Computed values

Q: What does rev-vdW-DF2//r2SCAN+rVV10 give for the reaction Hf* + 4 Cl* + CO(g) → Hf vacancy + HfCl4(CO)(g) at a top Hf atom (originally bonded to 4 O and 3 Cl) on chlorinated (-111)-oriented slab of monoclinic HfO2 with 9.2 × 10¹⁴ chlorine atoms per cm² (cell area 1.31 nm²) (remark: not checked against measurements; includes the strain of a crowded layer; may include a rearrangement of the surface)?
A: The ΔE_rxn per atom removed (overall reaction) is 0.51 eV.